{"compound": "HfO2", "space_group": "Pca21", "system": "Si on Hf's site next to Zr on Hf's site, charge +1, spin 1/2, about C1 symmetry, nucleus: Si with 6 O at 1.78 to 1.87 Å, part of the defect, 1.78 Å from the atom with the most spin", "method": "HSE06", "remark": "the electron may be partly the host's own; the isotropic part lacks core polarization", "isotropic ²⁹Si hyperfine coupling a [MHz]": 32.2, "axial ²⁹Si hyperfine coupling b (A∥ = a + 2b) [MHz]": -0.57}
{"compound": "perovskite SrZrO3 with 1 Zn for Zr and 2 Ta for Zr in 8 formula units", "system": "lowest arrangement found, stress-free, space group P-1, pseudocubic axes a ≤ b ≤ c", "method": "LDA", "remark": "not checked against measurements", "lattice constant a [Å]": 4.011, "lattice constant b [Å]": 4.018, "lattice constant c [Å]": 4.027, "volume per formula unit [Å³]": 64.90, "mean bond angle at the anions that join octahedra [degrees]": 156.4, "largest deviation of a cell angle from 90° [degrees]": 0.4}
{"compound": "wurtzite ZnO", "system": "aluminum substitutional on zinc paired with a silver substitutional on zinc, charge +1, spin 1/2, about C1 symmetry, nucleus: Zn with 4 O at 1.95 to 2.03 Å, 3.35 Å from the atom with the most spin", "method": "HSE06", "quadrupole coupling eQVzz/h of ⁶⁷Zn [MHz]": 8.24, "field-gradient asymmetry η": 0.51, "net spin on the atom (in its Voronoi cell) [electrons]": 0.004, "net s spin on the atom (in its PAW sphere) [electrons]": -0.002, "net p spin on the atom (in its PAW sphere) [electrons]": -0.001, "net d spin on the atom (in its PAW sphere) [electrons]": 0.007}
{"compound": "Ir", "space_group": "No. 225", "system": "unsupported 3.11-nm-thick nanosheet with (111) faces, made, slab of 14 atomic layers, ordered F adlayer (7.8 atoms/nm²) on the top surface, 300 K, transport along [12̄1]", "method": "RPBE on rescaled r²SCAN geometries", "remark": "not checked against measurements", "ballistic conductance per width (Fermi level shifted by -0.2 eV) [G₀/nm]": 60.2, "ballistic conductance per width (Fermi level shifted by -0.1 eV) [G₀/nm]": 60.1, "ballistic conductance per width (Fermi level shifted by +0.1 eV) [G₀/nm]": 60.1, "ballistic conductance per width (Fermi level shifted by +0.2 eV) [G₀/nm]": 60.2}
{"compound": "second transition state in the aqueous cleavage of the Si-N bond of Si(NH₂)₂(OH)-N(SiH₃)₂ (a silicon nitride cluster model) by HF with H₃PO₄", "system": "3 further explicit waters, etchant at 1 mol/L, its parts already together, associative path; at this point: 2 H transfers", "method": "ωB97M-V/SMD//B3LYP-D4", "Si-N Wiberg bond order (bond to the leaving group)": 0.73, "intrinsic atomic orbital charge on the central Si [e]": 1.77, "intrinsic atomic orbital charge on the leaving N [e]": -1.33}
{"compound": "single Sn atom adsorbed at the B step edge (triangular microfacet) of Ti(0001)", "method": "transition-state theory on RPBE with PBEsol's prefactor", "remark": "the same calculation in r2SCAN+rVV10 missed its lab check on barriers; the adatom is metastable, as it's lower once it enters or rearranges the surface; the prefactor is assumed, and may be tenfold off", "rate per path of descending the step by exchange (25 °C) [s⁻¹]": 1.2e+10, "rate per path of descending the step by exchange (100 °C) [s⁻¹]": 3.2e+10}
{"compound": "chromium adatom on platinum (111)", "method": "r²SCAN+rVV10", "distance to the nearest Pt atom (at its lowest site) [Å]": 2.51, "height above the clean surface's outermost atom (at its lowest site) [Å]": 1.93, "Bader charge (at its lowest site) [e]": 0.94, "magnitude of its Hirshfeld spin moment (at its lowest site) [μB]": 3.94, "energy in the hcp hollow less that in the fcc hollow [eV]": 0.039}
{"compound": "normal-density SiO₂ continuous random network generated by bond switching", "system": "reaction Si-O + HBr → Si-Br + H-O of one molecule with one Si-O bond, one representative site, d(Si–O) = 1.6 Å, ∠Si–O–Si = 155°, attacked Si bound to 4 O, leaving O to 2 Si", "method": "r²SCAN+rVV10", "remark": "the glass is a bond-switching model; the attacked bond doesn't fully break", "zero-point correction to the transition-state energy (relative to the free gas and the empty glass) [eV]": 0.14, "zero-point correction to the reaction energy (from the free gas and the empty glass) [eV]": 0.15}
{"compound": "rutile GeO₂", "system": "lithium substitutional on germanium", "method": "DD-RSH-CAM", "distance from the Li atom to its nearest neighbour, O (charge +1) [Å]": 1.94, "displacement of the Li atom from the lattice site (charge +1) [Å]": 0.04, "distance from the Li atom to its nearest neighbour, O (charge 0) [Å]": 1.91, "displacement of the Li atom from the lattice site (charge 0) [Å]": 0.08, "distance from the Li atom to its nearest neighbour, O (charge -1) [Å]": 1.99, "displacement of the Li atom from the lattice site (charge -1) [Å]": 0.00}
{"compound": "Si(111):OH (one OH bound to each first-layer Si)", "system": "etch step (*Si)3Si(OH) + HCl(g) → (*Si)2SiCl(OH) + *SiH (HCl breaking the Si-Si back bond), cell area 1.15 nm²", "method": "HSE06-D3(BJ)//r²SCAN+rVV10 with a ωB97M-V cluster correction", "remark": "r2SCAN+rVV10 missed its lab check on barriers; a higher saddle may lie on the way; a lower path may exist; the saddle covers only a later part of the step; the saddle covers only part of the step", "reverse barrier [eV]": 1.53}
{"compound": "bare Cu(111) slab", "system": "O atom (bonded to P, and to Cu of the surface) of intact adsorbed PO(OMe)3, coverage 1.14 × 10¹⁴ cm⁻²", "method": "r²SCAN+rVV10", "bond length O-P [Å]": 1.48, "bond length O-Cu (to the surface) [Å]": 2.08, "height above the adsorbate-free surface's top heavy atom [Å]": 2.2}
{"compound": "Pd-segregated Mo(110)/Ru(0001) coincidence interface", "system": "interfacial solute density of one atom per 1.05 nm², 15:16 surface cells in coincidence at 24.7°, ruthenium layer strained by 3% and 0.9%", "method": "r2SCAN", "remark": "not checked against measurements; an idealized interface, with no sites tried inside the Ru", "segregation energy from a substitutional site in bulk Mo (negative if bound) (most stable site) [eV]": -0.72}
{"compound": "Zn_Ta in a-Ru₅₀Ta₅₀", "system": "averaged over the different sites", "method": "RPBE on r²SCAN geometries", "remark": "not checked against measurements; a learned potential made the glass; only 2 sites gave a value; sites were chosen for an easy hop of the host's atom", "binding energy to a neighbouring Ta vacancy (positive if they attract) [eV]": 0.05, "barrier to hop into a neighbouring Ta vacancy [eV]": 0.23}
{"compound": "reaction Ti(CH₃)Cl* → Ti(CH₃)* + Cl* on Al-terminated Al₃Ti(110) precovered with 5.7 Al(CH₃) per nm²", "system": "supercell area of 1.4 nm²", "method": "optB88-vdW//rev-vdW-DF2", "remark": "this method puts whole depositions too far uphill; an adsorbed state may be short-lived; the layer has a lower arrangement that the search missed; the search may have missed a lower arrangement of the layer", "reaction energy (each species adsorbed separately) [eV]": 0.16}
{"compound": "the reaction H2O* → OH* + H* on Mo(110) precovered with 1.7 PhEt per nm²", "system": "1.75 nm² cell, PhEt: ethylbenzene", "method": "optB88-vdW//rev-vdW-DF2", "remark": "the same calculation in rev-vdW-DF2 missed its lab check on clean surfaces' barriers; the search may have missed a lower arrangement of the layer", "activation barrier from the adsorbed reactant [eV]": 0.51, "reverse activation barrier from the separately adsorbed products [eV]": 1.90}
{"compound": "bare, unpassivated (101) surface of the anatase polymorph of TiO₂", "system": "C atom (bonded to 3 H and C; one of 2 alike) of intact adsorbed AlMe2(OiPr), coverage 0.86 × 10¹⁴ cm⁻²", "method": "r²SCAN ΔSCF on r²SCAN+rVV10 geometries", "remark": "not checked against measurements", "core-level C 1s binding-energy shift (relative to C bonded to 3 H and C in gaseous AlMe2(OiPr)) [eV]": -0.55, "initial-state part of the C 1s shift (relative to C bonded to 3 H and C in gaseous AlMe2(OiPr)) [eV]": 0.60, "final-state (screening) part of the C 1s shift (relative to C bonded to 3 H and C in gaseous AlMe2(OiPr)) [eV]": -1.15}
{"compound": "SiHCl₃/hexagonal La₂O₃(0001) (clean)", "system": "non-dissociative adsorption, θ = 0.83 nm⁻²", "method": "rev-vdW-DF2//r²SCAN+rVV10", "remark": "not checked against measurements; at best metastable, as a reacted form is lower in r2SCAN+rVV10", "adsorption energy (negative if bound) [eV]": -1.29}
{"compound": "the gas-phase protolysis MoH(NH2)Cp2 + NH3 → Mo(NH2)2Cp2 + H2", "method": "transition-state theory with Eckart tunneling on r²SCAN-D4//ωB97X-D3(BJ)", "remark": "the same calculation in ωB97M-V missed its lab check on rates", "log10 of the rate constant in cm³ molecule⁻¹ s⁻¹ (100 °C, high-pressure limit)": -35.8, "log10 of the rate constant in cm³ molecule⁻¹ s⁻¹ (200 °C, high-pressure limit)": -31.1, "log10 of the rate constant in cm³ molecule⁻¹ s⁻¹ (300 °C, high-pressure limit)": -28.0, "log10 of the rate constant in cm³ molecule⁻¹ s⁻¹ (400 °C, high-pressure limit)": -25.7}
{"compound": "reaction RhCp(CO)2* + O* → Rh(cyclo[CCHCHCHCH])(CO)2* + OH* on Rh(211) precovered with 7.9 O per nm²", "system": "supercell area of 1.78 nm²", "method": "harmonic transition-state theory on r²SCAN+rVV10//rev-vdW-DF2", "remark": "the same calculation in rev-vdW-DF2 missed its lab check on clean surfaces' barriers; the layer rearranges into a higher form than its reference, and a lower one may exist; an adsorbate's ring lies on the surface, and has nearly left its metal; the barrier may be too high, as the path starts above the reactants' lowest state; the slab's lower magnetic state isn't used; may be too fast, as any rise to the separated fragments isn't counted", "log10 of the forward rate constant in s⁻¹ (200 °C, per site at unit coverages)": -4.0, "log10 of the forward rate constant in s⁻¹ (300 °C, per site at unit coverages)": -0.9, "log10 of the forward rate constant in s⁻¹ (400 °C, per site at unit coverages)": 1.2}
{"compound": "monolayer WS₂", "system": "one impact of a neutral 15 eV Ar atom, along the surface normal, aimed 0.1 Å off the outermost atom (S), line of flight 0.10 Å from S at the top and 1.73 Å from W 1.6 Å down from the top, substrate at 0 K", "method": "r²SCAN molecular dynamics", "remark": "not checked against measurements; one trajectory, not a mean", "kinetic energy of the reflected Ar [eV]": 4.63, "share of its energy that the reflected Ar keeps [%]": 30.9, "exit angle of the reflected Ar (from the normal) [degrees]": 10, "scattering angle of the reflected Ar (from its incident direction) [degrees]": 170}
{"compound": "bond-cleaving attack of F⁻ in water on the Ti–N bond of TiF₃-NH₂ (a model cluster for an oxidized Ti nitride surface)", "system": "extra explicit waters: 3, etchant: 1 M, path: new group binds to the metal first", "method": "ωB97M-V/SMD//B3LYP-D4", "remark": "this method missed its lab check; includes the metal's uptake of water; the metal may hold too few waters", "Gibbs energy of the reactant complex relative to the separated reactants (25 °C) [kJ/mol]": -100.6}
{"compound": "Al₃Ir", "space_group": "No. 194", "system": "unsupported 0.77-nm-thick nanosheet with (0001) faces, made, 6-layer slab, Al-terminated on both sides, surface layer 1.32 Å above the next Al/Ir layer before relaxation", "method": "r2SCAN", "remark": "this method missed its lab check on elements' work functions; magnetic here, unlike the bulk, perhaps spuriously", "work function [eV]": 3.76}
{"compound": "bare Al(111) slab", "system": "C atom (in C4F4; bonded to F and 2 C; C-F 1.35 Å, C-C 1.35 to 1.45 Å) of reacted hexafluorobutadiene (split into 2 × F (on Al) and C4F4 (on Al)), coverage 0.91 × 10¹⁴ cm⁻²", "method": "r²SCAN ΔSCF on r²SCAN+rVV10 geometries", "remark": "not checked against measurements; other products may be lower", "core-level C 1s binding-energy shift (relative to C bonded to 2 C and F in gaseous C4F6, after adding the adsorbate-free surface's work function) [eV]": -3.88, "initial-state part of the C 1s shift (relative to C bonded to 2 C and F in gaseous C4F6, after adding the adsorbate-free surface's work function) [eV]": -1.02, "final-state (screening) part of the C 1s shift (relative to C bonded to 2 C and F in gaseous C4F6, after adding the adsorbate-free surface's work function) [eV]": -2.86}
{"compound": "O_i near the a-HfO₂/1L-MoS₂ interface", "system": "0.2 Å into the monolayer MoS2 from interface 2, bonded to 1 Hf + 1 S at charge 0, bonded to 1 H + 2 Hf at charge -2", "method": "r²SCAN+rVV10", "remark": "one site in one model; shallow levels aren't counted; the defect moves or rebonds away from this site; its depth differs with its charge", "stable charge with the Fermi level at the VBM of monolayer MoS2 [e]": 0.00, "stable charge with the Fermi level at the CBM of monolayer MoS2 [e]": -2}